reaction Ru(Me-amd)2(CO)2* + H* → Ru(Me-amd)(CO)2* + HMe-amd* on Ru(0001) precovered with 10.1 H per nm², 1.59 nm² cell, HMe-amd: N,N'-dimethylacetamidine, Me-amd: N,N'-dimethylacetamidinate; r2SCAN+rVV10//rev-vdW-DF2 (remark: the same calculation in rev-vdW-DF2 missed its lab check on clean surfaces' barriers; the search may have missed a lower arrangement of the layer; the clean surface's value is doubtful; the barrier may be too low, as DFT didn't follow the whole path; the clean surface was searched harder than the layer; the clean surface's cell may differ in width); ETS(covered) − ETS(clean), both relative to the gas phase: 0.69 eV